According to r²SCAN+D3(BJ), ordered Ca2Mg0.5Zn0.5O3 [C2/m, no. 12] (remark: doubtful: it includes the strain energy of another functional's geometry) has a ΔE_mix vs. P-3m1 Ca2ZnO3 and P-3m1 Ca2MgO3 of 0.047 meV per atom.